Computed values

r²SCAN predicts that Si substituting for Mo at the coincidence interface of tetragonal MoSi2(110) with O-terminated α-quartz SiO2(0001) (most stable site, one antisite atom per 1.59 nm², matched at 9:7 surface cells, rotated by 19°, SiO2 strained by 4.4% and 4%) (remark: an idealized interface, with no sites tried inside the SiO2; the partner has distorted) has a shortest Si-Si distance from the antisite atom of 2.46 Å, a shortest Si-Mo distance from the antisite atom of 2.60 Å, a shortest Si-O distance from the antisite atom of 3.12 Å, a Bader charge of the Si antisite atom of -0.05 e and a Voronoi volume of the Si antisite atom of 16.2 Å³.